Crystal & Space group & Functional & Volume per atom [Å³ per atom] \\
\hline
orthorhombic CdBeTe$_{2}$ & Pna2$_{1}$ & r2SCAN meta-GGA & 28.2 \\
hexagonal Cs$_{2}$CaLuI$_{6}$ & P-6m2 & r2SCAN meta-GGA & 44.9 \\